* AgAl3 (space group No. 123), neutral missing aluminum atom (next to 12 Al), 32-atom simulation cell, -1% equibiaxial strain parallel to (001): RPBE (remark: doubtful: the k-mesh, or the interpolation on it, may be too coarse) density of states within about 0.4 eV of the Fermi level 0.362 states/eV per atom
* HO3PSn (space group No. 9), two-dimensional structure, thickness of 2 layers: TPSS electron affinity 2.2 eV
* Ba2O6TiZr (space group No. 225): DFT-PBEsol volume 14 Å³/atom
* cubic BaMoO3, neutral barium-on-molybdenum antisite defect, periodic cell with 35 atoms: DFT-PBEsol density of states within about 0.4 eV of the Fermi level 0.314 states/eV per atom